Computed values

rutile O2Sn [No. 136], Nb atom occupying a Sn lattice site next to an In atom occupying a Sn lattice site, charge +1, spin 1/2, about Cs symmetry, nucleus: Sn with 6 O at 2.05 to 2.11 Å, 4.9 Å from the atom with the most spin, mean of 2 alike
functional: r2SCAN on HSE06 geometries
remark: the isotropic part lacks core polarization
a_iso(¹¹⁹Sn): 23.6 MHz
anisotropic part (A∥ − a)/2 of the ¹¹⁹Sn hyperfine interaction: -0.37 MHz